Simulation summary

Q: What does r²SCAN give for Mg3MoO6 [R-3]?
A: The elastic tensor component C11 is 256 GPa, the elastic tensor component C12 is 100 GPa, the elastic tensor component C13 is 98.6 GPa, the elastic tensor component C33 is 211 GPa, the elastic tensor component C44 is 78.7 GPa and the elastic tensor component C14 is -9.4 GPa.

Task: estimate the r²SCAN result for Sr3Au3In8 [C2/m].
Answer: elastic tensor component C11 91.7 GPa, elastic tensor component C12 36.9 GPa, elastic tensor component C13 26.1 GPa, elastic tensor component C22 94.1 GPa, elastic tensor component C23 42.6 GPa and elastic tensor component C33 91.1 GPa